Calculated properties

With rVV10, we obtain for a neutral Se-on-Sn antisite in SnPt2S4Se2 in P3m1 (36-atom cell, from the pure elements) a formation energy of 1.55 eV.

With HSE06, we obtain for neutral antisite Cu on the Ag sublattice in Cu2AgNi in No. 139 (32-atom cell, μi = μi(pure element)) (remark: doubtful: it includes the strain energy of another functional's geometry) a formation energy of -0.42 eV.

Calculations on Ge substituting for Sn in Ca3ZnAl3Sn2 in P31m (1 in 12) with r²SCAN yield a substitution energy of -0.15 eV.

Calculations on a neutral Ba-site vacancy (14-fold site) in Al5InCaBa4 in No. 187 (44-atom cell, μi = μi(pure element)) with SevenNet-l3i5 (machine-learned potential) yield a formation energy of 1.19 eV.

Calculations on Cs2Ga2P2O in C2/m with WC yield a mean electron effective mass of 0.31 m_e.

With r²SCAN, we obtain for a neutral Zn interstitial in AlZnCa6 in No. 12 (32-atom supercell) a density of states within about 0.4 eV of the Fermi level of 0.762 states/eV per atom.

With PBEsol, we obtain for Ga-site Si (next to 3 As and 1 P) in Ga3In5PAs7 in No. 25 (substituted fraction x = 1/6) a computed gap between filled and empty levels of 0.000 eV.

Calculations on a neutral Ga vacancy (5-fold site) in Mg3Ga2O6 in R3m (33-atom cell) with WC yield a net spin moment of the cell of 3 μB and a largest spin moment on one atom of 0.485 μB.

Calculations on Ni2Co4WTi in No. 25 with PBEsol yield a density of states within about 0.4 eV of the Fermi level of 0.836 states/eV per atom, a spin polarisation near the Fermi level of -19.33 % and a largest spin moment on one atom of 0.473 μB.

Calculations on the (100) surface of double perovskite WCuSr2O6 (8.0 Å thick film) with r²SCAN yield a work function of 5.39 eV.

With r²SCAN, we obtain for the (110) surface of Ca2AuGa in Fm-3m (5.1 Å film) a mean distance to the nearest neighbour of 2.931 Å, a distance between the film's outermost nuclei of 2.847 Å and a shortest distance between two atoms of 2.890 Å.

With r²SCAN, we obtain for Al-site In in AlCuCaBa in No. 160 (substituted fraction x = 1/7) a lattice constant a of 4.363 Å, a lattice constant c of 24.71 Å, a mean distance from the doped site to its 3 nearest neighbours of 2.637 Å and a change in volume per atom of 1.178 %.

With r²SCAN, we obtain for the (110) surface of Sn4Rh in No. 142 (8.9 Å thick film) a computed band gap of 0.00 eV.

With HISS, we obtain for AuRhNb6 in No. 200 a density of states within about 0.4 eV of the Fermi level of 0.729 states/eV per atom.

Calculations on Nb-site Sb in rock-salt NbC (substituted fraction x = 1/16) with HSE06 yield a substitution energy of 6.37 eV.

With rVV10, we obtain for ZnSn2O3 in No. 31 a mean electron effective mass of 0.39 m_e.

With HSE06, we obtain for a film, in (0001) orientation, of W3Nb4 (approximately 13 Å thick, {111} in cubic notation, with chromium replacing the outermost tungsten) a computed band gap of 0.00 eV.

Calculations on neutral antisite Au on the In sublattice (13-fold site) in In2Ag3AuNi6 in No. 156 (36-atom supercell) with r²SCAN yield a density of states within about 0.4 eV of the Fermi level of 1.023 states/eV per atom.

With HSE06, we obtain for Cu on a lattice site in rhombohedral Sb (substituted fraction x = 1/32) (remark: doubtful: this method may have relaxed the cell to another structure than the given one) a density of states within about 0.4 eV of the Fermi level of 0.206 states/eV per atom.

Calculations on Sn4Au in No. 88 with r²SCAN yield a lattice constant a of 6.347 Å, a lattice constant c of 13.00 Å, a density of 8.520 g/cm³, a mean distance to the nearest neighbour of 2.911 Å and a shortest distance between two atoms of 2.911 Å. In the lab, Sn4Au (η, PtSn4 type, Aea2) shows a density of 9.2 g/cm³.

With HSE06, we obtain for the (11-20) surface of Ge9C in R3m (5.8 Å film) (remark: doubtful) a work function of 4.50 eV.

Calculations on TcMnHg2F12 in No. 12 with LDA yield a density of states within about 0.4 eV of the Fermi level of 0.543 states/eV per atom, a spin polarisation near the Fermi level of -5.00 % and a largest spin moment on one atom of 2.628 μB.

Calculations on neutral antisite La on the Y sublattice in Ga4YLa3 in No. 123 (32-atom supercell) with LDA yield a density of states within about 0.4 eV of the Fermi level of 0.626 states/eV per atom.

With GW (G₀W₀@r²SCAN), we obtain for anorpiment (As2S3) a computed widest gap near the Fermi level of 2.749 eV and a computed gap between filled and empty levels of 2.749 eV. When As2S3 (amorphous) is measured, the optical gap is 2.32 eV (300 K, liquid quenched).